DFT results

Compound, Symmetry, System, Method, Result, measured
AlGa5P6, P31m, at the lattice parameters of Ga5AlAs6, HSEsol, calculated minimum vertical band gap 1.758 eV, -
PdScGe, P-62m, at the lattice parameters of TiPdGe, HSE03, DOS within ~0.2 eV of EF 0.457 states/eV per atom, -
SnMnCo2, Fm-3m, -, WC, DOS within ~0.2 eV of EF 0.342 states/eV per atom; average electron speed at the Fermi level 5.214 10⁵ m/s; spin polarization near EF 78.99 %; maximum local spin moment 3.149 Bohr magnetons, "ordered moment 3.6 μB (L2_1, for Mn)"
SrBa2S3, Immm, -, PET-OMAD-S (machine-learned potential), V/N 30 A^3/atom, -
In2Au2Ca, I4/mmm, -, PET-OMat-S (machine-learned potential), V/N 24 A^3/atom, -
P2S3, P21/c, -, rVV10, ω_max(Γ) of the simulation cell 479.5 cm^-1, -
VB3, C2/m, -, HSE03+SOC, DOS within ~0.2 eV of EF 0.149 states/eV per atom, -
GaAlN2, Pmc21, -2% biaxial strain in the (001) plane, PBEsol, strain energy 13.15 meV/atom; average of the two in-plane principal stresses (tension taken as positive) -9.500 GPa, -